{"formula": "Cu2ZnSnSe4", "sg": "I-42m", "case": "Pd substituting for Cu, 1 in 8", "xc": "r2SCAN", "calculated E_gap (HOMO-LUMO) [eV]": 0.000}
{"formula": "CuGaO2", "sg": "Pna21", "case": "Ge substituting for Ga, 1 in 8", "xc": "PBEsol", "calculated E_gap (HOMO-LUMO) [eV]": 0.000}
{"formula": "SnCr2MnO6", "sg": "R3", "case": "Fe(Cr) center (site 2 of 2), 1-in-8 replacement", "xc": "r2SCAN0", "calculated E_gap (HOMO-LUMO) [eV]": 3.819, "total spin magnetic moment of the cell [Bohr magnetons]": 6, "largest atomic spin magnetic moment [Bohr magnetons]": 4.384}
{"formula": "Ti3Al", "sg": "P63/mmc", "case": "Ca substituting for Ti, 1 in 18", "xc": "r2SCAN", "calculated E_gap (HOMO-LUMO) [eV]": 0.000}
{"formula": "Mn3Al9Si", "sg": "P63/mmc", "case": "Cd substituting for Al (13-fold site), 1 in 18", "xc": "PBEsol", "remark": "doubtful: the moment doesn't fit the electron count, so bands are partly filled on this k-mesh", "calculated E_gap (HOMO-LUMO) [eV]": 0.000}
{"formula": "SnCdPSb", "sg": "I2_12_12_1", "case": "Bi(Sn) center, 1-in-8 replacement", "xc": "HSE06", "calculated E_gap (HOMO-LUMO) [eV]": 0.000}
{"formula": "In2CoO4", "sg": "Fd-3m", "case": "neutral V(In) center, simulation box of 28 atoms", "xc": "optB88-vdW", "calculated E_gap (HOMO-LUMO) [eV]": 0.000}
{"formula": "ordered InP0.125As0.375Sb0.5", "sg": "Pmm2", "case": "Cd(In) center (site 5 of 8), doped with 12.5% cadmium", "xc": "optPBE-vdW", "calculated E_gap (HOMO-LUMO) [eV]": 0.000}
{"formula": "ordered Sn0.8Ge0.2S0.9Se0.1", "sg": "P1", "case": "neutral S(Sn) center (site 5 of 8), simulation box of 40 atoms", "xc": "LDA", "calculated E_gap (HOMO-LUMO) [eV]": 0.000}
{"formula": "CuRaB2O5", "sg": "C2", "case": "Au(Cu) center, 1-in-6 replacement", "xc": "PBE0", "calculated E_gap (HOMO-LUMO) [eV]": 3.084, "total spin magnetic moment of the cell [Bohr magnetons]": 6, "largest atomic spin magnetic moment [Bohr magnetons]": 0.759}
{"formula": "Ga2Al2BAs5", "sg": "R3m", "case": "neutral Ga vacancy (site 2 of 2), 40-atom cell", "xc": "LDA", "calculated E_gap (HOMO-LUMO) [eV]": 0.000}
{"formula": "MnNaSi2O6 clinopyroxene", "case": "Pt(Mn) center, 1-in-4 replacement", "xc": "optPBE-vdW", "calculated E_gap (HOMO-LUMO) [eV]": 0.445}
{"formula": "Ge2VF8", "sg": "C2/m", "case": "neutral Ge interstitial, 33-atom cell", "xc": "r2SCAN+D3(BJ)", "calculated E_gap (HOMO-LUMO) [eV]": 0.067}
{"formula": "ordered CuIn0.5Ga0.5Te2", "sg": "I-42m", "case": "Cd(In) center, 1-in-4 replacement", "xc": "PBEsol", "calculated E_gap (HOMO-LUMO) [eV]": 0.000}
{"formula": "ordered Ga0.125Al0.875As0.5Sb0.5", "sg": "R3", "case": "neutral Ga(As) center (next to 3 Al and 1 Ga), simulation box of 32 atoms", "xc": "HSE06", "calculated E_gap (HOMO-LUMO) [eV]": 0.000}
{"formula": "ordered Cd0.5Zn0.5Se0.5Te0.5", "sg": "I2_12_12_1", "case": "neutral Te(i) center, simulation box of 32 atoms", "xc": "LDA", "calculated E_gap (HOMO-LUMO) [eV]": 0.081}
{"formula": "ordered Ga0.375Al0.625P", "sg": "R3m", "case": "neutral V(Ga) center (site 3 of 3), simulation box of 48 atoms", "xc": "TPSSh", "calculated E_gap (HOMO-LUMO) [eV]": 0.000}
{"formula": "ordered ZnS0.2Se0.4Te0.4", "sg": "I-4m2", "case": "Sb(Zn) center (next to 4 Te), 1-in-15 replacement", "xc": "DD-RSH-CAM", "calculated E_gap (HOMO-LUMO) [eV]": 0.745, "total spin magnetic moment of the cell [Bohr magnetons]": 1, "largest atomic spin magnetic moment [Bohr magnetons]": 0.319}
{"formula": "SnGeBi2Te5", "sg": "R3m", "case": "S(Te) center (next to 6 Bi), 1-in-20 replacement", "xc": "LDA", "calculated E_gap (HOMO-LUMO) [eV]": 0.162}
{"formula": "Sn3Ge2Si2", "sg": "P1", "case": "neutral V(Sn) center (next to 1 Ge and 3 Sn), simulation box of 28 atoms", "xc": "PBEsol", "calculated E_gap (HOMO-LUMO) [eV]": 0.000}
{"formula": "InTi3N", "sg": "R-3m", "case": "Nb(Ti) center, 1-in-21 replacement", "xc": "SOGGA", "calculated E_gap (HOMO-LUMO) [eV]": 0.000}
{"formula": "Ga6NP3As2", "sg": "Pm", "case": "neutral Ga(As) center (site 1 of 2), simulation box of 24 atoms", "xc": "HSE06", "calculated E_gap (HOMO-LUMO) [eV]": 0.000}
{"formula": "Si7GeSn6", "sg": "Imm2", "xc": "LAK", "calculated E_gap (HOMO-LUMO) [eV]": 0.200}
{"formula": "GaIn6Sb7", "sg": "P1", "case": "neutral V(Sb) center (site 1 of 7), simulation box of 28 atoms", "xc": "PBEsol", "calculated E_gap (HOMO-LUMO) [eV]": 0.000}
{"formula": "beta-TaNO", "sg": "P2_1/c", "case": "Co(Ta) center, 1-in-8 replacement", "xc": "DSH", "calculated E_gap (HOMO-LUMO) [eV]": 1.524}
{"formula": "TaP", "sg": "I41md", "case": "Mn substituting for Ta, 25% Mn", "xc": "mBEEF", "remark": "doubtful: the moment doesn't fit the electron count, so bands are partly filled on this k-mesh", "calculated E_gap (HOMO-LUMO) [eV]": 0.000}
{"formula": "K2NiF4-type SnBa2O4", "case": "vanadium substituting for Sn, 1-in-5 replacement", "xc": "SOGGA", "calculated E_gap (HOMO-LUMO) [eV]": 0.347}
{"formula": "Ga3In4P6As", "sg": "Imm2", "case": "neutral V(In) center (site 2 of 4), simulation box of 28 atoms", "xc": "HSE06", "calculated E_gap (HOMO-LUMO) [eV]": 0.000}
{"formula": "ordered Sn0.25Si0.25Ge0.5", "sg": "Amm2", "case": "neutral V(Sn) center (next to 4 Ge), simulation box of 32 atoms", "xc": "HSE06", "remark": "doubtful: the cell, or its vacuum, may be too small for this result", "calculated E_gap (HOMO-LUMO) [eV]": 0.138}
{"formula": "FeSi2", "sg": "Cmce", "case": "Zn substituting for Si (site 1 of 2), 1 in 16", "xc": "PBEsol", "calculated E_gap (HOMO-LUMO) [eV]": 0.000}
{"formula": "ordered GaP0.75Sb0.25", "sg": "I-42m", "case": "neutral V(Sb) center, simulation box of 32 atoms", "xc": "AM05", "calculated E_gap (HOMO-LUMO) [eV]": 0.000}
{"formula": "In7P5As2", "sg": "I-4m2", "case": "Zn substituting for In (site 2 of 4), 1 in 14", "xc": "r2SCAN+rVV10", "calculated E_gap (HOMO-LUMO) [eV]": 0.000}